[ωB97X-D3(BJ)] transition state of the gas-phase protolysis SiH(N(CH3)2)3 + HCl → SiCl(N(CH3)2)3 + H2, on the singlet potential energy surface: magnitude of the imaginary wavenumber = 482 cm⁻¹, bond length d_Si–H of the additional bond between the two reacting species = 1.94 Å, Si-H MBO (additional reactant–reactant bond) = 0.17, net Hirshfeld charge on the first reactant moiety = 0.33 e
[ωB97X-D3(BJ)] the transition state of the gas-phase protolysis Si(OCH3)4 + PH3 → CH3OSi(OCH3)(PH2)OCH3 + CH3OH, singlet path: magnitude of the imaginary wavenumber = 395 cm⁻¹, net Hirshfeld charge on the first reactant moiety = 0.16 e
[B3LYP-D4/C-PCM] first transition state for Mo–O bond cleavage in MoO2(OH)-OMoO2OH (MoO3 cluster model) by HF in water, 3 further explicit waters, etchant at 1 mol/L, a path on which the metal first binds the new group; at this point: Mo-F forms and H transfer: magnitude of the imaginary wavenumber = 81 cm⁻¹, bond-forming Mo–F distance = 2.782 Å
[ωB97X-D3(BJ)] activated complex of the gas-phase oxygen transfer IrCl(CO)2 + N2O → IrOCl(CO)2 + N2, via the spin-triplet route: magnitude of the imaginary wavenumber = 651 cm⁻¹, bond length d_Ir–N of the additional bond between the two reacting species = 2.30 Å, Ir-N MBO (additional reactant–reactant bond) = 0.28, net Hirshfeld charge on the first reactant moiety = 0.20 e, net spin population on the first reactant fragment = 0.83
[ωB97X-D3(BJ)] gas-phase protonolysis TS for Ti(CH3O)Cl3 + CH3OH → Ti(CH3O)2Cl2 + HCl, on the singlet potential energy surface: magnitude of the imaginary wavenumber = 696 cm⁻¹, net Hirshfeld charge on the first reactant moiety = -0.07 e
[ωB97X-D3(BJ)] gas-phase protonolysis TS for Sn(CH3)4 + HI → Sn(CH3)3I + CH4, on the singlet potential energy surface: magnitude of the imaginary wavenumber = 1130 cm⁻¹, net Hirshfeld charge on the first reactant moiety = 0.27 e
[ωB97X-D3(BJ)] saddle point for the gas-phase HfCl4 + GeH4 → HfHCl3 + GeH3Cl ligand-exchange reaction, on the singlet potential energy surface: magnitude of the imaginary wavenumber = 190 cm⁻¹, bond length d_Hf–Ge of the additional bond between the two reacting species = 2.93 Å, Hf-Ge MBO (additional reactant–reactant bond) = 0.29, net Hirshfeld charge on the first reactant moiety = -0.13 e
[ωB97X-D3(BJ)] transition state of the gas-phase ligand exchange PtH2(MeCp)(CH3) + AlH3 → PtH3(MeCp) + AlH2(CH3), singlet channel, step 1 out of 2: magnitude of the imaginary wavenumber = 393 cm⁻¹, bond length d_Pt–Al of the additional bond between the two reacting species = 2.68 Å, Pt-Al MBO (additional reactant–reactant bond) = 0.31, net Hirshfeld charge on the first reactant moiety = 0.26 e
[ωB97X-D3(BJ)] saddle point for the gas-phase BBr3 + BCl3 → BBr2Cl + BBrCl2 ligand-exchange reaction, singlet channel, step 2 out of 2: magnitude of the imaginary wavenumber = 213 cm⁻¹, net Hirshfeld charge on the first reactant moiety = 0.00 e
[B3LYP-D4/C-PCM] first transition state in the aqueous cleavage of the Ti-N bond of Ti(OOH)(OH)2-NHTi(OH)3 (a cluster model of titanium nitride in peroxide) by HCl, 3 further explicit waters, etchant at 1 mol/L, its parts already together, a path on which the metal first binds the new group; at this point: Ti-Cl forms: magnitude of the imaginary wavenumber = 137 cm⁻¹
[ωB97X-D3(BJ)] the transition state of the gas-phase ligand exchange MoO2(CH3)Br + Al(CH3)3 → MoO2(CH3)2 + Al(CH3)2Br, singlet path: magnitude of the imaginary wavenumber = 88 cm⁻¹, bond length d_O–Al of the additional bond between the two reacting species = 1.82 Å, O-Al MBO (additional reactant–reactant bond) = 0.76, net Hirshfeld charge on the first reactant moiety = -0.12 e
[ωB97X-D3(BJ)] gas-phase protonolysis TS for NbCl5 + CH3SH → Nb(CH3S)Cl4 + HCl, on the singlet potential energy surface: magnitude of the imaginary wavenumber = 493 cm⁻¹, net Hirshfeld charge on the first reactant moiety = -0.03 e
[ωB97X-D3(BJ)] transition state of the gas-phase abstraction Cu(Me-amd) + NH2 → Cu(CH3NC(CH2)NCH3) + NH3, doublet path; Me-amd: N,N'-dimethylacetamidinate: magnitude of the imaginary wavenumber = 1504 cm⁻¹, bond length d_Cu–N of the additional bond between the two reacting species = 1.98 Å, Cu-N MBO (additional reactant–reactant bond) = 0.61, net Hirshfeld charge on the first reactant moiety = 0.19 e, net spin population on the first reactant fragment = 1.01
[ωB97X-D3(BJ)] gas-phase transition structure for abstraction by Cl from B(CH3)3, forming B(CH2)(CH3)2 and HCl, doublet pathway: magnitude of the imaginary wavenumber = 814 cm⁻¹, bond length d_C–Cl of the additional bond between the two reacting species = 2.84 Å, C-Cl MBO (additional reactant–reactant bond) = 0.14, net Hirshfeld charge on the first reactant moiety = 0.17 e, net spin population on the first reactant fragment = 0.56
[ωB97X-D3(BJ)] the transition state of the gas-phase oxygen transfer Rh(MeCp) + N2O → RhO(MeCp) + N2, singlet path (remark: spin-contaminated): magnitude of the imaginary wavenumber = 75 cm⁻¹, bond length d_Rh–N of the additional bond between the two reacting species = 2.02 Å, Rh-N MBO (additional reactant–reactant bond) = 0.56, net Hirshfeld charge on the first reactant moiety = 0.43 e, first-reactant net spin population, absolute value = 0.74
[ωB97X-D3(BJ)] the transition state of the gas-phase ligand exchange Pt(CH3)3Cp + Al(CH3)3 → Pt(CH3)4 + Al(CH3)2Cp, singlet path: magnitude of the imaginary wavenumber = 111 cm⁻¹, net Hirshfeld charge on the first reactant moiety = 0.25 e